Computed values

With r2SCAN+rVV10, we obtain for orthorhombic AgGe$_{2}$Se$_{2}$Te (space group Cmc2$_{1}$) a unscreened plasma energy of free electrons of 1.92 eV, a least unscreened plasma energy over polarisations of 0.84 eV, a lowest plasmon of 15.97 eV, a sunlight absorbed by an opaque piece of 67 %, a daylight through a 10 nm film of 58 % and a width of hyperbolic range of 0.00 eV.
Calculations on monoclinic NiPtBi$_{4}$ intermetallic (space group P2$_{1}$/c) with r2SCAN+rVV10 yield a unscreened plasma energy of free electrons of 3.33 eV, a least unscreened plasma energy over polarisations of 3.25 eV, a lowest plasmon of 15.27 eV, a plasmonic quality −ε1/ε2 at 633 nm of 0.32, a sunlight absorbed by an opaque piece of 32 % and a daylight through a 10 nm film of 14 %.
With r2SCAN, we obtain for monoclinic CaScMg$_{4}$ intermetallic (space group C2/m) a unscreened plasma energy of free electrons of 4.18 eV, a least unscreened plasma energy over polarisations of 3.96 eV, a lowest plasmon of 10.77 eV, a plasmonic quality −ε1/ε2 at 633 nm of 0.45, a sunlight absorbed by an opaque piece of 32 % and a daylight through a 10 nm film of 26 %.
With r2SCAN, we obtain for Hf2Pd9In (space group P4/mmm) a unscreened plasma energy of free electrons of 3.13 eV, a least unscreened plasma energy over polarisations of 2.83 eV, a sunlight absorbed by an opaque piece of 44 %, a daylight through a 10 nm film of 11 %, a width of hyperbolic range of 0.00 eV and a mean interband ε2 from 800 to 2500 nm of 18.